{"compound": "non-crystalline HfO2 with 6.7 F atoms per square nanometre", "system": "top Hf atom (originally bonded to 5 F and 1 O) carrying 1 NMe2 (the surface has 1 F fewer), surface unit cell of 1.19 nm²", "method": "r²SCAN+rVV10", "remark": "one patch of a glass that a learned potential made; the surface is metastable, as it has a lower form", "atoms-in-molecules (AIM) Bader charge of Hf [e]": 2.75, "total Bader charge on the ligands [e]": -0.55, "outward relaxation of the Hf atom [Å]": 0.05, "minimum Hf-surface bond length [Å]": 1.98, "remaining back-bond count of the Hf atom to the surface": 4}